Relaxed structures from a DFT study of the reaction O-SiMe3* + Zr(NMe2)4 → O-Zr(NMe2)3* + SiMe3(NMe2) (inhibitor's displacement; following O-H* + SiMe3(NMe2) → O-SiMe3* + HNMe2; the grafted Si is bonded to one O of the surface) on α-cristobalite SiO2(101) with 4.9 single silanols per nm²

They can include metastable forms and reference structures, such as a clean host or a free molecule. Learned potentials proposed many of the starting structures, and made any amorphous part.

A slab (C6H33N3O64Si32Zr), relaxed in r2SCAN+rVV10 with the first 40 atoms held:
139
Lattice="12.8567 0 0 -2.0524 12.6918 0 0 0 30" pbc="T T F"
H 7.08 2.814 6
H 3.353 5.987 6
H -0.375 9.16 6
H 8.755 12.333 6
H 1.73 0.184 6.474
H 10.859 3.357 6.474
H 7.132 6.53 6.474
H 3.405 9.703 6.474
O 5.86 1.102 7.332
O 2.133 4.275 7.332
O 11.262 7.448 7.332
O 7.535 10.621 7.332
Si 6.589 2.542 7.355
Si 2.862 5.715 7.355
Si -0.866 8.888 7.355
Si 8.264 12.061 7.355
Si 2.254 0.294 7.843
O 9.266 0.518 7.774
Si 11.383 3.467 7.843
O 5.539 3.691 7.774
Si 7.656 6.64 7.843
O 1.812 6.864 7.774
Si 3.929 9.813 7.843
O 10.942 10.037 7.774
O 0 2.816 7.898
O 9.129 5.989 7.898
O 5.402 9.162 7.898
O 1.675 12.335 7.898
Si 5.232 0.017 8.345
O 2.383 1.84 8.29
Si 1.505 3.19 8.345
O 11.512 5.013 8.29
Si 10.634 6.363 8.345
O 7.785 8.186 8.29
Si 6.907 9.536 8.345
O 4.058 11.358 8.29
O 7.806 2.577 8.414
O 4.078 5.75 8.414
O 0.351 8.923 8.414
O 9.48 12.096 8.414
Si 1.65 8.065 8.849
Si 9.11 1.72 8.858
O 10.405 2.681 8.864
Si 5.375 4.892 8.864
O 6.68 5.847 8.862
O 2.953 9.02 8.864
Si 10.78 11.237 8.852
O -0.776 12.193 8.862
O 5.242 0.654 9.832
O 1.496 3.862 9.8
O 10.634 6.999 9.829
O 6.956 10.179 9.818
O 1.45 7.485 10.342
O 10.581 10.645 10.343
O 8.965 1.152 10.372
O 5.179 4.362 10.377
Si 0.818 3.661 11.244
O 5.417 8.547 11.204
Si 6.23 9.947 11.225
O 1.616 11.792 11.233
Si 4.495 0.496 11.258
O 0.006 2.252 11.251
O 9.108 5.393 11.256
Si 9.931 6.79 11.26
O -0.205 4.888 11.531
O 5.214 11.179 11.486
O 3.565 1.76 11.566
O 8.931 8.025 11.567
Si 9.381 1.402 11.922
Si 5.568 4.576 11.94
Si 1.872 7.766 11.878
Si 11.02 10.908 11.88
O 7.048 3.989 12.225
O 3.341 7.175 12.191
O 1.993 9.342 12.186
O -0.38 10.298 12.195
O -1.731 12.481 12.19
O 10.849 0.865 12.304
O 9.406 2.971 12.283
O 1.973 3.727 12.349
O 5.702 6.156 12.31
O 5.67 0.417 12.407
Si 12.432 1.203 12.42
Si 8.599 4.361 12.406
O 11.067 6.803 12.414
Si 4.89 7.542 12.372
O 7.346 9.978 12.396
Si 1.171 10.727 12.381
Si 4.978 12.279 12.636
Si -0.435 5.964 12.717
Si 8.691 9.13 12.727
O 8.288 0.576 12.818
Si 3.229 2.783 12.825
O 0.801 7.006 12.827
O 9.938 10.151 12.829
O 4.513 3.815 12.881
O 5.141 8.327 13.8
O 1.534 11.344 13.813
O -0.011 1.826 13.861
O 8.876 5.046 13.865
H 0.969 1.883 14.018
H 4.869 10.445 13.985
O 4.662 11.398 14.023
O 2.834 2.023 14.136
O -0.741 5.199 14.125
H 6.05 8.267 14.131
O 8.347 8.382 14.137
H 9.798 5.01 14.159
H -0.301 4.353 14.271
H 8.689 7.488 14.256
H 6.536 2.778 14.84
H -0.523 11.863 15.061
H 4.806 2.678 15.212
Zr 2.763 12.024 15.247
H 1.891 9.222 15.304
H 2.827 1.067 15.47
C 5.799 2.416 15.57
H 8.019 0.965 15.712
N 5.902 0.985 15.765
C -0.352 12.164 16.092
N 2.925 0.286 16.166
H 3.203 8.448 16.203
C 7.187 0.622 16.343
C 2.409 9.203 16.264
H 0.835 0.042 16.445
H 5.245 12.229 16.443
H 5.988 2.948 16.514
N 2.959 10.517 16.585
H -0.241 11.27 16.71
H 1.693 8.88 17.031
H 7.315 1.061 17.343
C 3.1 0.849 17.51
H 3.961 1.515 17.518
H 2.209 1.406 17.819
H 4.489 9.836 17.878
C 3.623 10.513 17.872
H 3.968 11.513 18.14
H 3.271 0.044 18.228
H 2.938 10.173 18.661

A slab (C6H33N3O64Si32Zr), relaxed in r2SCAN+rVV10 with the first 40 atoms held:
139
Lattice="12.8567 0 0 -2.0524 12.6918 0 0 0 30" pbc="T T F"
H 7.08 2.814 6
H 3.353 5.987 6
H -0.375 9.16 6
H 8.755 12.333 6
H 1.73 0.184 6.474
H 10.859 3.357 6.474
H 7.132 6.53 6.474
H 3.405 9.703 6.474
O 5.86 1.102 7.332
O 2.133 4.275 7.332
O 11.262 7.448 7.332
O 7.535 10.621 7.332
Si 6.589 2.542 7.355
Si 2.862 5.715 7.355
Si -0.866 8.888 7.355
Si 8.264 12.061 7.355
Si 2.254 0.294 7.843
O 9.266 0.518 7.774
Si 11.383 3.467 7.843
O 5.539 3.691 7.774
Si 7.656 6.64 7.843
O 1.812 6.864 7.774
Si 3.929 9.813 7.843
O 10.942 10.037 7.774
O 0 2.816 7.898
O 9.129 5.989 7.898
O 5.402 9.162 7.898
O 1.675 12.335 7.898
Si 5.232 0.017 8.345
O 2.383 1.84 8.29
Si 1.505 3.19 8.345
O 11.512 5.013 8.29
Si 10.634 6.363 8.345
O 7.785 8.186 8.29
Si 6.907 9.536 8.345
O 4.058 11.358 8.29
O 7.806 2.577 8.414
O 4.078 5.75 8.414
O 0.351 8.923 8.414
O 9.48 12.096 8.414
Si 9.107 1.72 8.853
O 10.407 2.677 8.865
Si 5.378 4.892 8.853
O 6.68 5.849 8.863
Si 1.651 8.063 8.852
O 2.952 9.021 8.864
Si 10.779 11.238 8.853
O -0.776 12.193 8.864
O 5.229 0.683 9.814
O 1.524 3.829 9.824
O 10.659 7.002 9.825
O 6.912 10.187 9.825
O 1.472 7.459 10.339
O 10.568 10.662 10.347
O 8.938 1.143 10.357
O 5.198 4.318 10.352
O 9.198 5.342 11.242
O 5.479 8.512 11.239
O 1.727 11.71 11.207
Si 4.548 0.441 11.257
O 0.076 2.167 11.253
Si 0.859 3.587 11.268
Si 9.988 6.757 11.265
Si 6.262 9.927 11.273
O 3.553 1.65 11.638
O -0.164 4.797 11.592
O 8.97 7.965 11.598
O 5.233 11.115 11.655
Si 9.413 1.36 11.891
Si 5.667 4.531 11.888
Si 1.941 7.699 11.872
Si 11.078 10.857 11.874
O 7.138 3.918 12.147
O 3.411 7.09 12.15
O -0.312 10.231 12.073
O 10.879 0.755 12.174
O 2.063 9.268 12.198
O 9.515 2.925 12.269
O 5.797 6.099 12.256
Si 1.231 10.651 12.346
O -1.662 12.421 12.258
O 5.749 0.463 12.35
Si 12.436 1.117 12.393
O 2.008 3.622 12.4
Si 8.682 4.303 12.38
O 11.143 6.776 12.398
Si 4.958 7.471 12.376
O 7.432 9.956 12.389
Si -0.382 5.92 12.74
Si 8.752 9.089 12.744
Si 5.004 12.3 12.725
O 8.345 0.574 12.828
Si 3.332 2.771 12.803
O 4.614 3.767 12.841
O 0.884 6.924 12.826
O 10.029 10.076 12.836
O 8.912 4.986 13.845
O 5.198 8.158 13.839
O 1.514 11.298 13.771
O -0.165 1.783 13.859
H 6.116 8.146 14.147
H 0.755 1.784 14.166
O 3.002 2.123 14.233
H 9.821 4.95 14.174
O -0.722 5.202 14.164
O 8.393 8.368 14.162
O 4.626 11.669 14.204
H -0.307 4.35 14.338
H 8.759 7.489 14.314
H 4.937 10.777 14.41
H 6.334 1.566 14.459
H 3.718 1.68 14.827
H -0.351 12.499 15.133
H 5.793 2.92 15.431
C 6.016 1.845 15.461
Zr 2.411 11.696 15.519
N 4.834 1.09 15.882
H 3.626 8.196 15.883
H 2 8.892 15.851
H 6.863 1.705 16.146
H -1.285 11.313 16.052
C -0.506 12.085 16.133
C 2.953 8.894 16.394
N 3.508 10.237 16.443
H 5.529 9.647 16.664
N 0.731 11.536 16.66
H 1.152 0.196 16.773
H 4.078 2.75 16.959
C 4.32 1.69 17.118
C 4.774 10.299 17.133
H 5.167 11.319 17.13
H 3.419 1.176 17.448
H 2.752 8.505 17.402
H 5.06 1.645 17.928
H -0.214 10.145 17.938
C 0.542 10.944 17.964
H 4.684 9.978 18.181
H 1.478 10.52 18.329
H 0.196 11.688 18.697

A slab (C6H33N3O64Si32Zr), relaxed in r2SCAN+rVV10 with the first 40 atoms held:
139
Lattice="12.8567 0 0 -2.0524 12.6918 0 0 0 30" pbc="T T F"
H 7.08 2.814 6
H 3.353 5.987 6
H -0.375 9.16 6
H 8.755 12.333 6
H 1.73 0.184 6.474
H 10.859 3.357 6.474
H 7.132 6.53 6.474
H 3.405 9.703 6.474
O 5.86 1.102 7.332
O 2.133 4.275 7.332
O 11.262 7.448 7.332
O 7.535 10.621 7.332
Si 6.589 2.542 7.355
Si 2.862 5.715 7.355
Si -0.866 8.888 7.355
Si 8.264 12.061 7.355
Si 2.254 0.294 7.843
O 9.266 0.518 7.774
Si 11.383 3.467 7.843
O 5.539 3.691 7.774
Si 7.656 6.64 7.843
O 1.812 6.864 7.774
Si 3.929 9.813 7.843
O 10.942 10.037 7.774
O 0 2.816 7.898
O 9.129 5.989 7.898
O 5.402 9.162 7.898
O 1.675 12.335 7.898
Si 5.232 0.017 8.345
O 2.383 1.84 8.29
Si 1.505 3.19 8.345
O 11.512 5.013 8.29
Si 10.634 6.363 8.345
O 7.785 8.186 8.29
Si 6.907 9.536 8.345
O 4.058 11.358 8.29
O 7.806 2.577 8.414
O 4.078 5.75 8.414
O 0.351 8.923 8.414
O 9.48 12.096 8.414
Si 9.105 1.719 8.848
Si 10.777 11.24 8.85
O 10.406 2.675 8.864
Si 5.375 4.893 8.855
O 6.681 5.844 8.865
Si 1.649 8.068 8.858
O 2.957 9.015 8.863
O -0.774 12.191 8.863
O 5.317 0.614 9.845
O 1.541 3.823 9.828
O 10.624 6.984 9.837
O 6.959 10.155 9.825
O 8.905 1.136 10.338
O 10.547 10.69 10.349
O 5.156 4.345 10.361
O 1.427 7.54 10.369
O 0.012 2.159 11.17
O 1.745 11.643 11.197
Si 4.594 0.357 11.26
Si 0.845 3.551 11.252
O 9.14 5.378 11.307
Si 9.967 6.774 11.296
O 5.454 8.525 11.263
Si 6.268 9.928 11.255
O 3.606 1.604 11.52
O 5.264 11.168 11.509
O -0.144 4.775 11.6
O 8.989 8.009 11.645
Si 9.352 1.363 11.874
Si 5.601 4.531 11.906
Si 1.896 7.729 11.91
Si 11.046 10.899 11.874
O 10.82 0.748 12.142
O 7.07 3.904 12.137
O 3.37 7.107 12.102
O -0.351 10.254 12.06
O 9.459 2.931 12.239
Si 12.366 1.143 12.333
O 5.706 6.086 12.337
O -1.686 12.468 12.265
O 1.972 3.468 12.41
Si 8.613 4.299 12.398
O 11.142 6.739 12.404
Si 4.909 7.491 12.395
O 2 9.278 12.365
O 7.403 9.946 12.401
Si 1.176 10.676 12.383
O 5.684 0.315 12.485
Si 3.329 2.64 12.741
Si 5.035 12.192 12.738
O 8.281 0.596 12.813
O 4.557 3.712 12.841
Si -0.386 5.887 12.756
O 0.864 6.908 12.849
Si 8.752 9.136 12.794
O 10.004 10.153 12.853
O -0.278 1.888 13.778
O 1.329 11.459 13.775
O 8.747 4.886 13.906
O 5.179 8.134 13.866
H 5.061 9.09 13.97
O 3.144 1.813 14.098
H 0.64 1.924 14.078
H 6.442 2.225 14.112
O 4.944 11.302 14.079
H -0.536 4.184 14.185
O -0.668 5.139 14.173
H 9.613 5.199 14.19
O 8.596 8.484 14.267
H 7.757 8.047 14.443
H 4.292 11.542 14.812
H -1.034 12.644 15.027
Zr 3.866 0.156 15.137
C 6.527 2.333 15.191
H 4.568 2.745 15.355
H 6.896 3.34 15.407
H 7.255 1.61 15.556
N 5.208 2.098 15.81
H 1.91 10.241 15.771
H 3.548 9.662 16.067
C -0.979 12.623 16.119
N 3.333 11.779 16.173
C 2.808 10.418 16.366
H -1.45 11.683 16.438
H 0.468 0.763 16.503
N 2.452 0.004 16.569
H 7.012 0.222 16.891
H 5.216 11.174 16.915
C 4.465 11.961 17.063
C 5.195 2.424 17.246
H 5.575 3.436 17.423
H 2.555 10.244 17.419
H 4.173 2.356 17.621
H 5.815 1.72 17.796
C 0.538 12.474 17.99
H 4.156 11.919 18.118
H 0.126 11.499 18.286
H 1.589 12.501 18.281
H 2.056 0.55 18.567

A slab (C11H48N4O64Si33Zr), relaxed in r2SCAN+rVV10 with the first 40 atoms held:
161
Lattice="12.8567 0 0 -2.0524 12.6918 0 0 0 30" pbc="T T F"
H 7.08 2.814 6
H 3.353 5.987 6
H -0.375 9.16 6
H 8.755 12.333 6
H 1.73 0.184 6.474
H 10.859 3.357 6.474
H 7.132 6.53 6.474
H 3.405 9.703 6.474
O 5.86 1.102 7.332
O 2.133 4.275 7.332
O 11.262 7.448 7.332
O 7.535 10.621 7.332
Si 6.589 2.542 7.355
Si 2.862 5.715 7.355
Si -0.866 8.888 7.355
Si 8.264 12.061 7.355
Si 2.254 0.294 7.843
O 9.266 0.518 7.774
Si 11.383 3.467 7.843
O 5.539 3.691 7.774
Si 7.656 6.64 7.843
O 1.812 6.864 7.774
Si 3.929 9.813 7.843
O 10.942 10.037 7.774
O 0 2.816 7.898
O 9.129 5.989 7.898
O 5.402 9.162 7.898
O 1.675 12.335 7.898
Si 5.232 0.017 8.345
O 2.383 1.84 8.29
Si 1.505 3.19 8.345
O 11.512 5.013 8.29
Si 10.634 6.363 8.345
O 7.785 8.186 8.29
Si 6.907 9.536 8.345
O 4.058 11.358 8.29
O 7.806 2.577 8.414
O 4.078 5.75 8.414
O 0.351 8.923 8.414
O 9.48 12.096 8.414
Si 9.107 1.715 8.848
Si 10.776 11.239 8.844
O 10.405 2.677 8.865
Si 5.38 4.896 8.859
O 6.683 5.847 8.862
Si 1.647 8.067 8.851
O 2.953 9.017 8.866
O -0.774 12.191 8.865
O 5.271 0.637 9.838
O 1.541 3.825 9.827
O 10.64 6.992 9.834
O 6.938 10.178 9.818
O 8.934 1.094 10.329
O 1.409 7.507 10.348
O 10.542 10.664 10.33
O 5.215 4.359 10.379
O 0.078 2.15 11.227
O 5.484 8.522 11.241
Si 4.628 0.391 11.295
Si 0.864 3.565 11.261
O 9.173 5.377 11.289
Si 9.973 6.788 11.288
Si 6.285 9.931 11.268
O 1.765 11.681 11.264
O 3.625 1.619 11.625
O -0.156 4.771 11.596
O 8.983 8.003 11.635
O 5.257 11.142 11.581
Si 11.065 10.855 11.845
Si 9.408 1.327 11.857
Si 5.665 4.579 11.923
Si 1.926 7.695 11.87
O 3.397 7.068 12.023
O -0.327 10.197 11.997
O 10.882 0.73 12.141
O 9.518 2.908 12.155
O 7.129 3.96 12.213
O -1.63 12.42 12.232
O 5.757 6.133 12.348
O 2.035 9.249 12.301
O 5.77 0.385 12.441
Si 12.433 1.096 12.36
O 2.013 3.57 12.403
Si 8.698 4.276 12.378
O 11.156 6.768 12.402
Si 4.912 7.519 12.385
O 7.447 9.978 12.381
Si 1.189 10.627 12.35
Si -0.382 5.902 12.73
O 8.352 0.586 12.825
Si 3.362 2.748 12.752
O 0.895 6.888 12.837
Si 8.752 9.11 12.814
O 10.043 10.112 12.839
Si 5.065 12.226 12.768
O 4.603 3.778 12.851
O -0.18 1.772 13.829
O 5.005 8.29 13.797
O 1.302 11.335 13.794
O 9.041 4.808 13.887
H 0.739 1.749 14.132
H 9.975 4.692 14.116
O 3.033 2.036 14.185
O -0.716 5.16 14.155
O 8.552 8.446 14.236
H 5.032 10.518 14.191
O 4.912 11.478 14.197
H -0.304 4.299 14.288
H 3.537 1.238 14.379
H 5.478 7.891 14.61
H 8.952 11.01 14.86
H 9.73 6.601 15.027
H 0.926 8.501 15.031
H 7.492 11.998 15.032
H 5.386 5.485 15.056
H 7.133 5.689 15.123
H -1.378 10.741 15.098
H 10.936 8.544 15.338
H 2.586 9.009 15.316
Si 1.077 10.95 15.395
C 1.55 9.167 15.632
C 8.227 11.392 15.577
C 6.207 5.849 15.688
H -0.95 12.336 15.699
C -0.717 11.271 15.788
N 9.808 6.904 15.996
H -0.943 7.196 15.959
N 6.036 7.26 16.026
H 3.209 12.025 15.996
C 10.993 7.768 16.102
Zr 7.867 8.288 16.186
H 3.943 7.121 16.284
N 7.586 10.312 16.303
H 8.764 12.064 16.265
H 3.909 0.418 16.375
C 2.188 12.068 16.383
H 10.813 5.137 16.604
H 6.234 5.211 16.583
H 1.463 8.86 16.678
H 9.042 5.101 16.766
C 4.835 7.475 16.819
H -0.975 10.963 16.804
H 5.865 11.41 16.838
C 9.929 5.728 16.864
H 4.698 8.539 17.021
H 11.013 8.231 17.091
C 6.679 10.84 17.306
H 2.209 11.756 17.431
H 4.881 6.944 17.779
H 10.013 6.06 17.898
H 6.242 10.034 17.902
H 7.2 11.516 18.002
N 8.151 8.111 18.264
H 7.15 6.266 18.435
H 9.231 9.892 18.494
C 7.684 6.994 19.054
C 8.915 9.025 19.08
H 9.819 8.554 19.506
H 8.504 6.456 19.559
H 6.992 7.322 19.847
H 8.326 9.396 19.935

A slab (C11H48N4O64Si33Zr), relaxed in r2SCAN+rVV10 with the first 40 atoms held:
161
Lattice="12.8567 0 0 -2.0524 12.6918 0 0 0 30" pbc="T T F"
H 7.08 2.814 6
H 3.353 5.987 6
H -0.375 9.16 6
H 8.755 12.333 6
H 1.73 0.184 6.474
H 10.859 3.357 6.474
H 7.132 6.53 6.474
H 3.405 9.703 6.474
O 5.86 1.102 7.332
O 2.133 4.275 7.332
O 11.262 7.448 7.332
O 7.535 10.621 7.332
Si 6.589 2.542 7.355
Si 2.862 5.715 7.355
Si -0.866 8.888 7.355
Si 8.264 12.061 7.355
Si 2.254 0.294 7.843
O 9.266 0.518 7.774
Si 11.383 3.467 7.843
O 5.539 3.691 7.774
Si 7.656 6.64 7.843
O 1.812 6.864 7.774
Si 3.929 9.813 7.843
O 10.942 10.037 7.774
O 0 2.816 7.898
O 9.129 5.989 7.898
O 5.402 9.162 7.898
O 1.675 12.335 7.898
Si 5.232 0.017 8.345
O 2.383 1.84 8.29
Si 1.505 3.19 8.345
O 11.512 5.013 8.29
Si 10.634 6.363 8.345
O 7.785 8.186 8.29
Si 6.907 9.536 8.345
O 4.058 11.358 8.29
O 7.806 2.577 8.414
O 4.078 5.75 8.414
O 0.351 8.923 8.414
O 9.48 12.096 8.414
Si 9.102 1.727 8.858
O 10.419 2.662 8.862
Si 5.376 4.892 8.85
O 6.677 5.849 8.862
Si 1.649 8.066 8.853
O 2.952 9.02 8.866
Si 10.773 11.239 8.863
O -0.771 12.182 8.867
O 5.249 0.614 9.847
O 1.595 3.792 9.833
O 10.725 6.984 9.825
O 6.929 10.162 9.831
O 5.152 4.324 10.34
O 8.861 1.241 10.378
O 1.451 7.502 10.36
O 10.517 10.725 10.379
O 9.207 5.27 11.123
O 0.168 2.051 11.221
Si 9.988 6.671 11.224
O 5.383 8.544 11.223
Si 4.595 0.377 11.301
Si 0.918 3.487 11.252
Si 6.251 9.914 11.268
O 1.711 11.673 11.287
O -0.146 4.685 11.508
O 8.996 7.914 11.493
O 3.602 1.607 11.64
O 5.295 11.162 11.623
Si 9.328 1.476 11.912
Si 5.664 4.548 11.862
Si 1.885 7.691 11.906
Si 10.954 10.855 11.934
O 10.793 0.807 12.079
O 7.122 3.924 12.064
O -0.414 10.258 12.098
O 5.758 6.125 12.219
O 3.359 7.112 12.188
O 1.924 9.243 12.348
O 5.736 0.353 12.443
Si 12.334 1.144 12.384
O 9.464 3.004 12.405
O 2.026 3.55 12.427
Si 8.635 4.431 12.433
O 11.138 6.644 12.389
Si 4.916 7.486 12.366
O 7.4 9.821 12.402
Si 1.123 10.648 12.392
O -1.842 12.392 12.453
Si -0.386 5.79 12.651
Si 8.715 8.929 12.717
Si 3.391 2.74 12.783
O 4.601 3.805 12.83
O 0.842 6.828 12.819
Si 5.059 12.262 12.791
O 8.303 0.656 12.862
O 9.958 9.97 12.866
O -0.321 2.043 13.728
O 8.789 5.316 13.728
H -0.299 3.937 13.817
O 5.163 8.164 13.836
O 1.298 11.355 13.835
H 8.495 7.039 13.896
O -0.558 4.866 14.032
O 8.421 8.03 14.04
H 6.081 8.119 14.141
H 3.392 1.09 14.25
O 3.231 2.039 14.239
H 4.915 10.561 14.218
O 4.938 11.525 14.234
H 11.936 2.05 14.526
H 9.412 1.772 14.939
H 9.985 5.867 14.855
H -0.862 7.266 15.012
H 1.085 8.513 15.03
H 9.44 3.499 15.219
H 2.648 4.786 15.156
H 1.478 6.107 15.23
H -1.358 10.468 15.167
H 10.535 8.18 15.412
Si 1.063 10.953 15.431
H 2.69 9.08 15.469
H -1.071 12.168 15.518
C 9.683 2.531 15.682
C 11.174 7.351 15.725
C 1.626 9.196 15.69
C 1.969 5.335 15.822
N 10.408 6.095 15.788
C -0.757 11.151 15.773
N 11.1 2.45 16.042
H 11.172 0.335 16.067
H 3.116 12.129 16.099
Zr 11.84 4.374 16.316
H 3.761 0.47 16.381
N 1.001 4.451 16.434
H 8.61 7.053 16.355
C 2.079 12.136 16.441
H 9.031 2.383 16.555
H 2.27 2.777 16.64
H 2.585 5.834 16.583
C 11.416 1.196 16.705
H 8.681 5.319 16.709
C 9.258 6.244 16.7
H 11.592 7.573 16.711
H 1.459 8.87 16.72
H -1.001 10.976 16.825
H 12.481 1.143 16.937
C 1.633 3.429 17.249
H 2.066 11.847 17.495
H 10.849 1.082 17.639
H 0.879 2.81 17.748
H 9.616 6.458 17.706
H 2.253 3.878 18.038
H 9.721 3.511 18.322
N 11.529 4.595 18.342
H 0.406 5.694 18.764
C 10.371 4.046 19.019
C -0.484 5.318 19.27
H 9.765 4.827 19.503
H 11.845 6.174 19.719
H 10.668 3.337 19.805
H -0.159 4.674 20.102

A slab (C11H48N4O64Si33Zr), relaxed in r2SCAN+rVV10 with the first 40 atoms held:
161
Lattice="12.8567 0 0 -2.0524 12.6918 0 0 0 30" pbc="T T F"
H 7.08 2.814 6
H 3.353 5.987 6
H -0.375 9.16 6
H 8.755 12.333 6
H 1.73 0.184 6.474
H 10.859 3.357 6.474
H 7.132 6.53 6.474
H 3.405 9.703 6.474
O 5.86 1.102 7.332
O 2.133 4.275 7.332
O 11.262 7.448 7.332
O 7.535 10.621 7.332
Si 6.589 2.542 7.355
Si 2.862 5.715 7.355
Si -0.866 8.888 7.355
Si 8.264 12.061 7.355
Si 2.254 0.294 7.843
O 9.266 0.518 7.774
Si 11.383 3.467 7.843
O 5.539 3.691 7.774
Si 7.656 6.64 7.843
O 1.812 6.864 7.774
Si 3.929 9.813 7.843
O 10.942 10.037 7.774
O 0 2.816 7.898
O 9.129 5.989 7.898
O 5.402 9.162 7.898
O 1.675 12.335 7.898
Si 5.232 0.017 8.345
O 2.383 1.84 8.29
Si 1.505 3.19 8.345
O 11.512 5.013 8.29
Si 10.634 6.363 8.345
O 7.785 8.186 8.29
Si 6.907 9.536 8.345
O 4.058 11.358 8.29
O 7.806 2.577 8.414
O 4.078 5.75 8.414
O 0.351 8.923 8.414
O 9.48 12.096 8.414
Si 9.106 1.728 8.864
O 10.42 2.666 8.859
Si 5.376 4.892 8.852
O 6.676 5.849 8.862
Si 1.65 8.066 8.851
O 2.951 9.022 8.866
Si 10.772 11.236 8.858
O -0.773 12.184 8.868
O 5.244 0.614 9.849
O 1.569 3.821 9.822
O 10.723 6.985 9.823
O 6.914 10.167 9.829
O 5.149 4.319 10.343
O 8.911 1.259 10.399
O 1.455 7.496 10.355
O 10.514 10.686 10.359
O 9.183 5.29 11.123
O 0.146 2.063 11.179
Si 0.875 3.51 11.231
Si 9.97 6.687 11.217
O 5.372 8.559 11.242
Si 4.588 0.385 11.303
Si 6.239 9.932 11.271
O 1.7 11.684 11.293
O -0.197 4.687 11.528
O 8.981 7.938 11.466
O 3.595 1.62 11.633
O 5.289 11.186 11.625
Si 9.346 1.517 11.946
Si 5.655 4.548 11.867
Si 1.885 7.694 11.9
Si 10.962 10.817 11.908
O 7.112 3.932 12.085
O -0.407 10.22 12.078
O 10.82 0.88 12.176
O 5.741 6.125 12.216
O 3.353 7.109 12.2
O 1.942 9.248 12.331
O 5.729 0.375 12.448
Si 12.388 1.126 12.364
O 9.46 3.048 12.429
O 1.993 3.574 12.397
O 11.118 6.668 12.384
Si 4.91 7.491 12.378
O 7.398 9.853 12.394
Si 1.121 10.641 12.388
O -1.81 12.369 12.373
Si 8.619 4.467 12.451
Si -0.41 5.813 12.659
Si 8.697 8.937 12.704
Si 3.351 2.764 12.752
O 4.59 3.79 12.835
O 0.825 6.846 12.804
Si 5.061 12.29 12.792
O 8.303 0.685 12.861
O 9.958 9.964 12.858
O 8.768 5.38 13.725
O -0.183 1.93 13.768
O 5.166 8.156 13.849
O 1.281 11.334 13.832
H -0.479 3.979 13.908
H 8.469 7.026 13.872
O 8.374 8.028 14.007
H 0.727 1.906 14.099
O -0.563 4.942 14.074
H 6.088 8.107 14.147
O 3.012 2.073 14.194
H 4.925 10.6 14.238
O 4.937 11.564 14.239
H 3.555 1.316 14.439
H -0.957 7.586 14.846
H 1.724 6.03 14.861
H 10.03 6.049 14.864
H 9.971 2.032 15.051
H 1.198 8.517 15.127
H 2.9 4.768 15.239
H -1.337 10.464 15.159
H 10.421 8.425 15.328
H 9.633 3.709 15.442
Si 1.075 10.974 15.438
H 2.78 9.176 15.51
C 11.129 7.645 15.616
H -1.083 12.145 15.609
C 2.19 5.483 15.679
C 1.716 9.252 15.747
N 10.447 6.349 15.769
C -0.745 11.122 15.8
C 9.983 2.759 15.873
H 3.064 12.322 16.002
H 11.841 0.881 16.083
H 2.778 6.198 16.273
H 8.581 7.184 16.319
H 3.632 0.523 16.413
N 11.315 2.882 16.441
Zr 12.009 4.77 16.442
C 2.052 12.228 16.406
N 1.201 4.805 16.492
H 9.246 2.434 16.621
H -1.26 7.924 16.565
C 9.314 6.473 16.707
H 8.832 5.502 16.825
H 1.584 8.959 16.792
H -0.983 10.884 16.84
C 11.847 1.62 16.895
H 0.019 1.737 17.241
H 2.496 3.282 17.179
H 2.141 11.918 17.451
C 1.835 4.068 17.57
H 11.251 1.209 17.723
H 9.682 6.807 17.676
H 1.088 3.597 18.215
H 2.445 4.729 18.204
N 11.709 5.265 18.427
H 0.317 6.769 18.366
H 10.25 3.829 18.878
C -0.444 6.369 19.043
C 10.761 4.673 19.345
H -1.121 7.194 19.32
H 9.996 5.394 19.675
H 0.068 6.056 19.966
H 11.262 4.306 20.254
